Simulation summary

When P on Te's site in BiSbTe3 (space group P2/m) (an ordered alloy, on the 2n site with 1 Sb + 2 Bi neighbours at a mean 3.04 Å) is calculated with HSE, the dNN(P–Sb) at q = -1 is 2.60 Å and the displacement of P from the lattice site in charge state -1 is 0.19 Å.